Simulation summary

1. tetragonal Ca4Ag3AuPb8 in I-42m, tetragonal: LDA density of states within about 0.4 eV of the Fermi level 0.475 states/eV per atom
2. cubic BAs, Ni_B, 1 in 27: OFR2 theoretical gap between filled and empty levels 0.000 eV
3. trigonal PdAuSb2 in P-3m1, trigonal: LDA+SOC (remark: without LO-TO splitting) highest zone-center phonon 191 cm⁻¹
4. orthorhombic ZrPd2Cu in Pmmn, orthorhombic: HLE17 density of states within about 0.2 eV of the Fermi level 0.453 states/eV per atom
5. cotunnite-type MnF2, neutral Li_i, 24-atom cell, Mn-rich: PBEsol (remark: not the ground state) formation energy 0.72 eV
6. tetragonal Ba4MgIn in P4/mmm, tetragonal: r2SCAN lattice constant a 4.347 Å, lattice constant c 15.63 Å, density 3.871 g/cm³, mean distance to the nearest neighbour 3.693 Å, shortest distance between two atoms 3.646 Å
7. K2HfNbO6 in Fm-3m, Ba substituting for K, 1 in 8: LDA (remark: doubtful: it includes the strain energy of another functional's geometry) substitution energy -4.72 eV
8. rhombohedral Mg3La2Zn3 in R3m, rhombohedral: HSE06 (remark: doubtful: it includes the strain energy of another functional's geometry) formation energy -0.31 eV per atom
9. hexagonal AuCu6Sn5 in P-6m2, hexagonal, neutral Sn_i, 36-atom cell, from the pure elements: r2SCAN formation energy 0.14 eV
10. K2Ca2PAs in P4mm, neutral Ca vacancy, 24-atom cell: PBEsol net spin moment of the cell 2 μB, largest spin moment on one atom 0.319 μB
11. orthorhombic CaYZn4 in Immm, orthorhombic, (100) slab, 8.8 Å film: HSE06 (remark: doubtful: it includes the strain energy of another functional's geometry) surface energy 1.17 J/m²
12. trigonal NbS in P3m1, trigonal, B_S, 1 in 18: PBEsol substitution energy 0.66 eV